1. SnPtMg [P4₂/mmc, No. 131]: r2SCAN ρ 8.98 g cm⁻³, decomposition energy ΔEd (compound minus competing phases) -38 meV/atom, cohesive energy of the solid 4.28 eV/atom, total DOS at the Fermi energy 0.37 per eV per atom
2. Bi₂PbPo₄ [R3̄m, No. 166]: optB86b-vdW magnetic moment per atom 0.00 μB per atom
3. Os₂LaBaN₄ [P4/mmm, No. 123]: PBEsol E_form -0.69 eV/atom
4. BeLiH₃ [C2, No. 5]: r2SCAN E_form -0.27 eV/atom
5. Pt₂Mg₂B [P4/mbm, No. 127], wavelength: 633, thickness: 10: PBEsol C*ab 5, α_sol (flat surface) 41 %, visible light transmission (VLT) at 10 nm film thickness 41 %, width of the hyperbolic energy window 0.00 eV, 633 nm reflectivity contrast between light polarizations 42 points
6. RbCuBr2 [I4/mcm]: r2SCAN+rVV10 E_form -1.13 eV/atom
7. CoLi₂NaF₆ [P1, No. 1]: r2SCAN+U maximum local magnetic moment 3.12 μB, volume magnetization μ0M 0.00 T, ferromagnetic stabilization energy relative to the lowest competing magnetic order -1.5 meV per magnetic atom
8. Ga₃ScO₃N₂ [P6₃/mmc, No. 194], temperature: 300: PET-MAD, anharmonic (SCPH), on a structure that the potential relaxed and DFT didn't minimum static SCPH frequency in the supercell at 300 K with a machine-learning interatomic potential 53 cm⁻¹, lowest cell-doubling ω_static (SCPH, 300 K, MLIP) 121 cm⁻¹, anharmonicity measure σ^A at 300 K (SCPH, MLIP) 0.21, MLIP-based SCPH lattice vibrational free energy at 300 K 49.4 meV/atom, dynamical stabilization temperature (SCPH, machine-learned potential) 0.0 K
9. W₃Y₂Cs₂O₁₃ [C2/c, No. 15]: r2SCAN ρ 5.11 g cm⁻³, decomposition energy ΔEd (compound minus competing phases) 83 meV/atom, cohesive energy of the solid 6.25 eV/atom
10. LiK₃I₄ [R3m, No. 160]: r2SCAN, of the electrons alone, at long wavelengths birefringence magnitude 0.012, optical index n 1.659
11. palladous chloride [Pnnm, No. 58]: HSE06 computed minimum direct band gap 2.71 eV
12. thallium hydroxide [Pnma, No. 62]: vdW-DF-cx volume per atom 14.8 A^3/atom
13. HgCu₂O₄ [I4₁/a, No. 88]: r2SCAN E_form -0.56 eV/atom
14. MgNa₂SiO₄ [Pc, No. 7]: r2SCAN E_form -2.67 eV/atom
15. Al₂InLa₃H₁₈ [P3̄, No. 147]: r2SCANh computed band gap 3.28 eV
16. SrBaB₄C₄ [P4/m, No. 83]: r2SCAN volume per atom 12.7 A^3/atom